DFT results

| compound | symmetry | case | method | result | observed |
|---|---|---|---|---|---|
| HgZn₃S₄ | P4̄3m | - | r2SCAN | volume 21.0 Å³ per atom | - |
| Rb₂Na₂MgZn₃As₄ | Fmm2 | under 1.5 GPa | HSE06 | lattice constant a 8.470 Å; lattice constant b 8.526 Å; lattice constant c 16.05 Å; density 4.224 g/cm³; mean distance to the nearest neighbour 2.785 Å; shortest distance from Na to its first shell of neighbours 3.039 Å | - |
| Ba₂GeO₄ | I4/mmm | -1% axial strain in the [001] direction | r2SCAN | lowest optical phonon at the zone centre (negative if imaginary) 105.2 cm⁻¹ | - |
| BaIn₂ | P6₃/mmc | - | MACE-MPA-0 (machine-learned potential) | volume 31.8 Å³ per atom | - |
| Ca₂SrCl₆ | P6̄2m | - | r²SCAN+SOC | volume 23.8 Å³ per atom | - |
| Ba₂PtSe | R3̄m | - | HSE06 | calculated band gap 2.09 eV | - |
| wolframite-type GaNbO₄ | - | - | vdW-DF2 | energy of formation -2.61 eV per atom | - |
| Ta₆Zn₂GaAl₃ | C2 | - | HSE06 | volume 16.3 Å³ per atom | - |
| Mg₃Hf₂ZrO₉ | Cmmm | - | HSE06 | energy of formation -2.70 eV per atom | - |
| In₂GaP₃ | I4̄m2 | -0.75% (001) biaxial strain | PBEsol | lowest optical phonon at the zone centre (negative if imaginary) 60.67 cm⁻¹; mean lattice thermal conductivity at 300 K 38.43 W/(m K); lattice thermal conductivity across the c axis at 300 K 41.91 W/(m K); mean lattice thermal conductivity at 300 K with a single isotope of each element 39.37 W/(m K) | - |
| TiF | R3̄m | under 3 GPa | PBEsol+DMFT | calculated band gap 0.00 eV | - |
| Sr₂PtCuAs₂ | P6̄m2 | - | BLYP | density of states within about 0.2 eV of the Fermi level 0.430 states/eV per atom | - |
| Sr₂ZrAlO₆ | Fm3̄m | - | r2SCAN | electron-phonon coupling constant λ 0.151; electrons' mean free path at 300 K 6.753 nm | - |
| Mo₂Al | Cmcm | - | PBEsol | energy of formation -0.10 eV per atom | - |
| CdSnO₃ | P2₁/m | -2.25% strain along the [010] axis, no transverse cell relaxation | HSE12 | calculated band gap 2.97 eV | unstrained CdSnO3 (perovskite): band gap 3.0 eV |
| BaSr₂Tl₃S₃Cl₃ | Cm | -2% (001) biaxial strain | r2SCAN | energy relative to the unstrained cell 4.066 meV/atom; mean in-plane stress, positive in tension -1.019 GPa | - |